Calculated properties

| formula | theory | remark | energy change per atom on transferring metal from its unstrained bulk to monolayer 3 [eV] |
|---|---|---|---|
| Co lattice-matched in-plane to an Rh(110) substrate | r²SCAN+rVV10 | this method missed its lab check on wetting; the slab's magnetism may be an artefact; two layers have merged into one denser, buckled layer; the reference is hcp Co, though this method puts fcc lower | -0.15 |